When a surface Zr atom (bonded to 6 O, and to O of the adsorbate; 1.7 Å below the adsorbate-free surface's top heavy atom) beside intact adsorbed acetone on hydroxylated monoclinic ZrO2(-111) surface (4.5 bridging OH/nm²) (adsorbed at a surface density of 0.75 × 10¹⁴ per cm²) is calculated with r2SCAN+rVV10 (remark: a bond of the surface opens), the Zr-O bond length (min) is 2.08 angstrom, the longest Zr–O bond length is 2.33 angstrom and the zirconium–oxygen bond distance to the adsorbate is 2.03 angstrom.